First-principles data

[r2SCAN+rVV10] C15H18O7 (space group P2_1): energy above the hull (EAH) = 223 meV/atom, E_coh = 4.81 eV per atom, calculated density = 1.45 g cm⁻³
[r²SCAN] EuGe2-type CaSi2 (space group P-3m1): real permittivity ε′ at 633 nm = 16, imaginary part of the dielectric constant at a wavelength of 633 nm = 14
[r2SCAN+rVV10] Hg3Tl2S2 (space group Cmmm): volume per atom = 30.1 Å3/atom
[r²SCAN] Y3CuS (space group Pnma): DOS at the Fermi level = 0.45 per eV per atom
[r²SCAN] Cr2V4S9 (space group C2/c): plasma energy = 0.60 eV, square root of the mean-square Fermi velocity = 0.78 ×10⁵ m/s, electrical resistivity times electron MFP = 115 ×10⁻¹⁶ Ω m², smallest principal plasma frequency = 0.52 eV, ωp,max = 0.65 eV, resistivity–mean free path product along the best axis = 97.9 ×10⁻¹⁶ Ω m²
[HSE06] KTlF4 (space group P3_1): calculated minimum direct band gap = 4.40 eV, calculated electronic band gap Eg with SOC included = 4.34 eV, calculated SOC-corrected minimum direct gap = 4.38 eV
[r²SCAN] Ca5Al2Sb (space group I4/mcm) (remark: metallic, and in good metals electrons carry most of the heat): bulk/shear modulus ratio = 1.63, longitudinal sound velocity vL = 4.83 km/s, speed of sound (transverse waves) = 2.81 km/s, average elastic wave velocity vm = 3.11 km/s, Debye temperature TD = 296 K, minimum lattice thermal conductivity = 0.59 W/(m·K)
[r²SCAN] MgPt6Zn (space group P4/mmm): CIELAB lightness L* = 85, color coordinate a* = -4, CIELAB b* = 1, chroma C* = 4
[r²SCAN] YPt3Si (space group P4mm): main component Vzz of the EFG tensor at Y = 4.23 ×10²¹ V/m², electric field gradient asymmetry η at the yttrium nucleus = 0.00, main component Vzz of the EFG tensor at Si = -2.57 ×10²¹ V/m², electric field gradient asymmetry η at the silicon nucleus = 0.00
[r²SCAN] La2Au2Si3 (space group Cmcm): plasma energy = 2.53 eV, square root of the mean-square Fermi velocity = 4.53 ×10⁵ m/s, electrical resistivity times electron MFP = 37.7 ×10⁻¹⁶ Ω m², smallest principal plasma frequency = 1.70 eV, ωp,max = 3.05 eV, resistivity–mean free path product along the best axis = 27.4 ×10⁻¹⁶ Ω m²
[r²SCAN] Ca2Rh3 (space group Immm): NN Rh–Rh separation = 2.45 Å, Ca–Rh nearest-neighbor distance = 3.02 Å
[r²SCAN] Co2TiGa (space group P4/mmm): main component Vzz of the EFG tensor at Co = -3.64 ×10²¹ V/m², electric field gradient asymmetry η at the cobalt nucleus = 0.18, Co NQCC (absolute value) = 37.0 MHz, highest ν_NQR(Co) = 7.90 MHz, main component Vzz of the EFG tensor at Ti = -0.80 ×10²¹ V/m², electric field gradient asymmetry η at the titanium nucleus = 0.00
[HSE06] P2S7 (space group P2_1/c): calculated minimum direct band gap = 3.00 eV, calculated electronic band gap Eg with SOC included = 2.95 eV
[r²SCAN] LaY2Ni (space group Pnma): La–Ni nearest-neighbor distance = 2.63 Å, Y–Ni nearest-neighbor distance = 2.80 Å
[r²SCAN] Ca6Cu2Ga (space group Immm): ρλ along the worst axis = 47.0 ×10⁻¹⁶ Ω m²
[r2SCAN+U] NaMnF4 (space group P21/c): C11 = 70.0 GPa, C12 = 45.9 GPa, C13 = 33.2 GPa, C22 = 81.5 GPa, C23 = 46.0 GPa, C33 = 95.5 GPa
[r²SCAN] ZrPdIn (space group P6_3/mmc): Pd–In nearest-neighbor distance = 2.74 Å, NN Zr–Zr separation = 2.91 Å
[r2SCAN+rVV10] Ba2CaS3 (space group P-3m1): electron DOS effective mass = 1.1 m₀, Nc at 300 K = 2.8e+19 cm⁻³, energy of the next conduction band above the lowest one = 1.51 eV, effective mass of holes = 1.0 m₀, hole DOS effective mass = 1.0 m₀, NV (300 K) = 2.6e+19 cm⁻³
[r2SCAN+rVV10] SrPdSb2 (space group Cmcm): Pd–Sb nearest-neighbor distance = 2.63 Å, Sr–Sb nearest-neighbor distance = 3.46 Å
[r²SCAN] Ni2GeP (space group Pnma): real permittivity ε′ at 633 nm = -6.4, imaginary part of the dielectric constant at a wavelength of 633 nm = 20
[r2SCAN+U] Co3Mn5O16 (space group Cm): net spin moment = 0.08 μB/atom
[r2SCAN+U] Sr3MnO5 (space group I4/mcm): electron effective mass in the ab plane = 49 m₀, electron effective mass me* along the c direction = 32 m₀
[r2SCAN + SOC] Cs2RbPaS4 (space group P2/m): spin splitting of the valence band = 0.00 meV, valence-band spin-splitting coefficient α = 0.00 eV Å, conduction band spin-splitting energy = 0.00 meV, conduction band spin splitting parameter αc = 0.00 eV Å
[r²SCAN] KHSeO3 (space group P-1): C11 = 36.6 GPa, C12 = 16.3 GPa, C13 = 14.3 GPa, C22 = 55.8 GPa, C23 = 14.1 GPa, C33 = 40.9 GPa
[r²SCAN] Zr2CuZn6 (space group P-3m1): ε2 at 0.5 eV excluding the intraband (Drude) term = 87, ε2 at 0.75 eV excluding the intraband (Drude) term = 60, ε2 at 1 eV excluding the intraband (Drude) term = 42, ε2 at 1.25 eV excluding the intraband (Drude) term = 32, ε2 at 1.5 eV excluding the intraband (Drude) term = 19, ε2 at 2 eV excluding the intraband (Drude) term = 14
[r2SCAN+U] CaCo4O8 (space group C2/m): volume per atom = 9.2 Å3/atom
[r2SCAN+rVV10] Rb3KAu2Sb2 (space group Pm): hole eff. mass (10° from [101]) = 1.5 m₀, effective mass of holes in the b direction = 2.6 m₀, hole eff. mass (6° from [10−1]) = 3.5 m₀
[r²SCAN] HfZrNi2Ge4 (space group P4mm): magnitude of ms(Ni) with SOC = 0.42 Bohr magnetons, net spin moment with SOC = 0.93 μB per formula unit
[r²SCAN] LaIn (space group P4/mmm) (remark: metallic, and in good metals electrons carry most of the heat): bulk/shear modulus ratio = 2.32, longitudinal sound velocity vL = 3.29 km/s, speed of sound (transverse waves) = 1.72 km/s, average elastic wave velocity vm = 1.92 km/s, Debye temperature TD = 183 K, minimum lattice thermal conductivity = 0.38 W/(m·K)
[r²SCAN] Y2IrPt3Ge4 (space group P-4m2): Y 4d projected DOS at the Fermi level (states/eV per Y atom) = 0.73, Ir 5d projected DOS at the Fermi level (states/eV per Ir atom) = 0.44, Pt 5d projected DOS at the Fermi level (states/eV per Pt atom) = 0.23, Ge 4s projected DOS at the Fermi level (states/eV per Ge atom) = 0.065, Ge 4p projected DOS at the Fermi level (states/eV per Ge atom) = 0.30
[r²SCAN] YTaON2 (space group P1): electron DOS effective mass = 0.60 m₀, Nc at 300 K = 1.2e+19 cm⁻³, energy of the next conduction band above the lowest one = 0.12 eV, effective mass of holes = 4.3 m₀, hole DOS effective mass = 6.0 m₀, NV (300 K) = 3.7e+20 cm⁻³
[r²SCAN] Ti3AuO (space group Pm-3m): volume per atom = 13.9 Å3/atom